| formula | space group | system | method | remark | result |
|---|---|---|---|---|---|
| Co2CuAl3 | P4/mmm | (110) surface, 8.0 Å film | r²SCAN | - | average nearest-neighbor distance 2.426 Å; extent of the slab's atomic coordinates along the surface normal 6.162 Å; min. internuclear distance 2.358 Å |
| Nb₂HfCN₂(1 1 0) slab | I4mm, No. 107 | 4.4 Å film | r²SCAN | - | average nearest-neighbor distance 2.154 Å; extent of the slab's atomic coordinates along the surface normal 2.618 Å; min. internuclear distance 2.073 Å |
| KP(1 0 0) slab | P2₁2₁2₁, No. 19 | 6.0 Å film | r²SCAN | - | average nearest-neighbor distance 2.678 Å; extent of the slab's atomic coordinates along the surface normal 5.403 Å; min. internuclear distance 2.108 Å |
| BiRh₂La₂ | - | slab cut parallel to the (100) plane, about 8 Å thick (on the ordered crystal's own axes), with Ce for the outermost La | GGA-PBEsol | doubtful | average nearest-neighbor distance 2.656 Å; dNN between a substituted site and the rest of the film 2.546 Å |